First-principles data

PBEsol predicts that KAg₃ZrSe₂S₂ [Cmm2] has an average high-frequency dielectric constant of 5.604 and an orientationally averaged refractive index in the long-wavelength limit of 2.367.